Simulation summary

fluorine incorporated in place of oxygen in the amorphous Ga2O3 network, O site, first coordination shell in the undefected structure: 3 Ga at 1.83, 1.90, 1.93 Å by DD-PBE0 (remark: a learned potential made the glass; not checked against measurements; one site in one model) -> Fermi level, counted upwards from the conduction band minimum, at which the ion takes two electrons and parts into a neutral O vacancy and a distant ion (charge +1) -0.75 eV
substitutional chlorine impurity (Cl_O) in amorphous In-Ga-Zn-O of composition In:Ga:Zn = 3:2:1, at an O position whose bonds measured 1.86 and 1.95 Å to Ga and 2.15 Å to In before the defect was introduced by DD-PBE0 (remark: a learned potential made the glass; not checked against measurements; one site in one model; includes a lasting rearrangement of the glass) -> Fermi level, counted upwards from the conduction band minimum, at which the ion takes two electrons and parts into a neutral O vacancy and a distant ion (charge +1) 0.71 eV
F on O's site in amorphous InGaZnO4 (cooled at 270 K/ps), at an O site originally bonded to Ga at 1.84 Å, Zn at 2.05 Å, In at 2.14 Å, Zn at 2.18 Å by HSE06 hybrid DFT (remark: a learned potential made the glass; not checked against measurements; one site in one model) -> Fermi level, counted upwards from the conduction band minimum, at which the ion takes two electrons and parts into a neutral O vacancy and a distant ion (charge +1) 0.37 eV
substitutional F on the O site in amorphous Ga-Zn-O (Ga:Zn = 5:1), O site, first coordination shell in the undefected structure: 3 Ga at 1.84, 1.88, 1.90 Å by DD-PBE0 (remark: a learned potential made the glass; not checked against measurements; one site in one model) -> Fermi level, counted upwards from the conduction band minimum, at which the ion takes two electrons and parts into a neutral O vacancy and a distant ion (charge +1) -0.32 eV
substitutional F on the O site in amorphous Ga-Zn-O (Ga:Zn = 1:2), O site with d(O–Ga) = 1.77 Å and d(O–Zn) = 1.90, 1.96 Å in the defect-free cell by DD-PBE0 (remark: a learned potential made the glass; not checked against measurements; one site in one model) -> Fermi level, counted upwards from the conduction band minimum, at which the ion takes two electrons and parts into a neutral O vacancy and a distant ion (charge +1) -0.55 eV
substitutional fluorine impurity (F_O) in amorphous In-Ga-Zn-O of composition In:Ga:Zn = 4:1:1, O site with d(O–Ga) = 1.82 Å and d(O–In) = 2.11, 2.17 Å in the defect-free cell by DD-PBE0 (remark: a learned potential made the glass; not checked against measurements; one site in one model) -> Fermi level, counted upwards from the conduction band minimum, at which the ion takes two electrons and parts into a neutral O vacancy and a distant ion (charge +1) 0.37 eV
substitutional fluorine impurity (F_O) in amorphous In-Ga-Zn-O of composition In:Ga:Zn = 10:1:1, O site originally coordinated by four In atoms at 2.11, 2.18, 2.20 and 2.44 Å by HISS (remark: a learned potential made the glass; not checked against measurements; one site in one model) -> Fermi level, counted upwards from the conduction band minimum, at which the ion takes two electrons and parts into a neutral O vacancy and a distant ion (charge +1) 0.82 eV
substitutional F on the O site in amorphous Ga-Zn-O (Ga:Zn = 1:5), at an O position whose bonds measured 1.80 and 1.82 Å to Ga and 1.96 Å to Zn before the defect was introduced by r2SCAN meta-GGA (remark: a learned potential made the glass; not checked against measurements; one site in one model; includes a lasting rearrangement of the glass) -> Fermi level, counted upwards from the conduction band minimum, at which the ion takes two electrons and parts into a neutral O vacancy and a distant ion (charge +1) 0.66 eV
substitutional F on the O site in amorphous Ga-Zn-O (Ga:Zn = 2:1), at an O position whose bonds measured 1.84 and 1.88 Å to Ga and 1.96 Å to Zn before the defect was introduced by HSE06 (relaxed in HSE06) (remark: a learned potential made the glass; not checked against measurements; one site in one model; includes a lasting rearrangement of the glass) -> Fermi level, counted upwards from the conduction band minimum, at which the ion takes two electrons and parts into a neutral O vacancy and a distant ion (charge +1) 0.31 eV
substitutional Cl on the O site in amorphous Ga-Zn-O (Ga:Zn = 1:1), at an O position whose bonds measured 1.86 and 1.87 Å to Ga and 1.93 Å to Zn before the defect was introduced by DD-PBE0 (remark: a learned potential made the glass; not checked against measurements; one site in one model) -> Fermi level, counted upwards from the conduction band minimum, at which the ion takes two electrons and parts into a neutral O vacancy and a distant ion (charge +1) -0.96 eV
chlorine incorporated in place of oxygen in the amorphous In2O3 network, O site originally coordinated by four In atoms at 2.06, 2.13, 2.21 and 2.44 Å by HSE06 hybrid DFT (remark: a learned potential made the glass; not checked against measurements; one site in one model) -> Fermi level, counted upwards from the conduction band minimum, at which the ion takes two electrons and parts into a neutral O vacancy and a distant ion (charge +1) 0.79 eV
substitutional F on the O site in amorphous In-Zn-O (In:Zn = 5:1), O site with d(O–Zn) = 1.90 Å and d(O–In) = 2.09, 2.22 Å in the defect-free cell by DD-PBE0 (remark: a learned potential made the glass; not checked against measurements; one site in one model) -> Fermi level, counted upwards from the conduction band minimum, at which the ion takes two electrons and parts into a neutral O vacancy and a distant ion (charge +1) 1.54 eV